First-principles data

Q: What does r2SCAN give for Ca5Pt2Sb [I4/mcm, no. 140]?
A: The bulk modulus is 43 GPa.

Task: estimate the r2SCAN result for Fe4Si7Zr4 [I4/mmm, no. 139].
Answer: absorption of a small sphere in water (400 to 700 nm) 12 μm²/μm³ and absorption of a small sphere in water (700 to 1350 nm) 4.8 μm²/μm³

Q: What does r²SCAN+rVV10 give for DyHI2 [R3m, no. 160]?
A: The volume is 26.3 Å³/atom.

Task: estimate the r2SCAN result for CuGaLa2 [Pmmn, no. 59].
Answer: interband ε2 (3 eV) 13 and interband ε2 (5 eV) 7.6

Task: estimate the r²SCAN+U result for F6MnScTl [P312, no. 149].
Answer: magnetisation 0.37 T

Q: What does r2SCAN give for CuMg2IrO6 [P1]?
A: The hole mass (at 20° from the normal to the ac plane) is 1.9 m_e, the hole mass (at 20° from [1−1−1]) is 5.5 m_e and the hole mass (at 7° from [101]) is 15 m_e.

Q: What does r2SCAN give for FeMoNb4 [P4/mmm, no. 123] (remark: metallic, and in good metals electrons carry most of the heat)?
A: The bulk over shear modulus is 2.98, the longitudinal sound speed is 5.59 km/s, the transverse sound speed is 2.69 km/s, the mean sound speed is 3.03 km/s, the Debye temperature is 354 K and the minimum lattice thermal conductivity is 0.94 W/(m K).

Task: estimate the r²SCAN+rVV10 result for BaTh2S5 [P21/c].
Answer: elastic constant (C44) 34.8 GPa, elastic constant (C55) 38.5 GPa, elastic constant (C66) 44.2 GPa, elastic constant (C15) 0.8 GPa, elastic constant (C25) 1.4 GPa and elastic constant (C35) 1.8 GPa